Simulation summary

Within harmonic transition-state theory on r²SCAN+rVV10//rev-vdW-DF2, the reaction CH3OH* → CH2OH* + H* on Mo(111) (remark: the same calculation in rev-vdW-DF2 missed its lab check on barriers) is found to have a log10(k$_1$/s⁻¹), forward step, T = 200 °C of 4.8, a log10(k$_1$/s⁻¹), forward step, T = 300 °C of 6.1, a log10(k$_1$/s⁻¹), forward step, T = 400 °C of 7.1, a log10 of the reverse rate coefficient in s⁻¹ per surface site at 300 °C, for unit coverages of the reacting species of 1.7 and a common logarithm of the reaction probability per molecule striking the surface from the gas at 300 °C of -1.2. Ru(0001): cyclo[C(CHC)CHCHCHCHCH]* → cyclo[C(CHC)CHCCHCHCH]* + H* was studied in harmonic transition-state theory on rev-vdW-DF2 (remark: this method missed its lab check on barriers), where its log10(k$_1$/s⁻¹), forward step, T = 200 °C equals 5.7, its log10(k$_1$/s⁻¹), forward step, T = 300 °C equals 7.0, its log10(k$_1$/s⁻¹), forward step, T = 400 °C equals 7.9 and its log10 of the reverse rate coefficient in s⁻¹ per surface site at 300 °C, for unit coverages of the reacting species equals 8.5. Within harmonic transition-state theory on r²SCAN+rVV10//rev-vdW-DF2, the elementary step Rh(CH$_2$CHCH$_2$)(CO)$_2$* + O* → Rh(CO)$_2$* + CH$_2$CH(CH$_2$)O* on Rh(211) (remark: the same calculation in rev-vdW-DF2 missed its lab check on barriers; a lower path, on which other bonds change too, may exist; the slab's lower magnetic state isn't used) is found to have a log10 of the forward rate constant in site⁻¹ s⁻¹ at 200 °C and unit coverages of -13.5, a log10 of the forward rate constant in site⁻¹ s⁻¹ at 300 °C and unit coverages of -9.0, a log10 of the forward rate constant in site⁻¹ s⁻¹ at 400 °C and unit coverages of -5.8 and a log10 of the reverse rate coefficient in s⁻¹ per surface site at 300 °C, for unit coverages of the reacting species of 1.1.